Computed values

We ran DFT (PBE) on a two-dimensional (2D) nanosheet of MoVSeTe3 (under an in-plane biaxial strain of +1.2%) and found that its magnetization M is 0.2 Bohr magnetons per atom.
We ran r2SCAN meta-GGA on VTiN2 (vanadium titanium nitride) in P-3m1 and found that its magnetization M is 0.4 Bohr magnetons per atom.
We ran PBE+U on Na6Mn7O14 (sodium manganese oxide) in R-3 and found that its magnetization M is 1.0 Bohr magnetons per atom.
When Fe3CoB4 (iron cobalt boride) in Pm (-1% [001] uniaxial strain) is calculated with DFT-LDA, the magnetization M is 0.5 Bohr magnetons per atom.
We ran revPBE on Mn2IrPd intermetallic in P4/mmm (in the Mn2CoPd lattice) and found that its magnetization M is 2.1 Bohr magnetons per atom.
When Fe2Si (iron silicide) in P63/mmc is calculated with DFT-LDA, the magnetization M is 0.7 Bohr magnetons per atom.
When Fe2CoNiB2 (iron cobalt nickel boride) in Cm is calculated with DFT (PBE), the magnetization M is 0.9 Bohr magnetons per atom.
We ran DFT (PBEsol) on HfVO4 in P4/mmm (on the lattice of HfZrO4) and found that its magnetization M is 0.2 Bohr magnetons per atom.
We ran DFT (PBE) on Mn3AlC (manganese aluminum carbide) in Pm-3m (external pressure of 10 GPa) and found that its magnetization M is 0.8 Bohr magnetons per atom. Measurements on Mn3AlC (Pm-3m) at ambient pressure find a saturation moment per atom of 0.756 μB.
We ran r2SCAN meta-GGA on BaSrRuTiO6 in F-43m and found that its magnetization M is 0.2 Bohr magnetons per atom.
When V12AlGe3 (vanadium aluminum germanide) in Pmmm is calculated with DFT (PBE), the magnetization M is 0.0 Bohr magnetons per atom.
When L12 FeNi3 in Pm-3m is calculated with rSCAN, the magnetization M is 1.3 Bohr magnetons per atom. When it is measured, the saturation moment per atom is 1.22 μB (single crystal, 300 K, atomically ordered, volume magnetization).
We ran PBE+U on EuPt2As2 (europium platinum arsenide) in P4/nmm and found that its magnetization M is 0.0 Bohr magnetons per atom.
We ran r2SCAN meta-GGA on TlCrRhO4 (thallium chromium rhodium oxide) in C2/c and found that its magnetization M is 0.0 Bohr magnetons per atom.
When EuLiB3S6 in Cc is calculated with PBE+U, the magnetization M is 0.6 Bohr magnetons per atom.
We ran DFT (PBEsol) on Co2OS in P3m1 and found that its magnetization M is 0.4 Bohr magnetons per atom.